* CsKSiH₆ (space group F4̄3m), In substitutional on Si (InSi), 1 out of 8: DFT (LDA) (remark: doubtful: it includes the strain energy of another functional's geometry) substitution energy 2.89 eV
* Hg₂Mo₂O₇ (space group P2/c), Zn substitutional on Hg (ZnHg), 1 out of 8: r2SCAN+SOC (remark: doubtful: it includes the strain energy of another functional's geometry) substitution energy -0.85 eV
* Au₃Cu₂Zn₃ (space group P6̄2m), Ga substitutional on Au (GaAu), 1 out of 9: DFT-r2SCAN (remark: doubtful: the k-mesh, or the interpolation on it, may be too coarse) substitution energy 0.28 eV
* L10 titanium monoaluminide, Ge substitutional on Al (GeAl), 1 out of 16: DFT (LDA) (remark: doubtful: it includes the strain energy of another functional's geometry) substitution energy -0.34 eV
* Mg₂AgGeTe₄ (space group I4̄2m), Si substitutional on Ge (SiGe), 1 out of 5: DFT-HSE06 substitution energy -0.16 eV
* Pb₂SnS₂Se (space group P1), P substitutional on Se (PSe) (next to 3 Pb and 3 Sn), 1 out of 6: PET-MAD-S 1.6 (machine-learned potential) substitution energy 1.23 eV
* Sc4CSb2 (space group I4/mmm), Sn substituting for Sb, 1 in 10: DFT-PBEsol substitution energy 0.33 eV
* Ca₃Ir₂Ga (space group R3̄c), Li substitutional on Ga (LiGa), 1 out of 4: DFT-PBEsol substitution energy 1.70 eV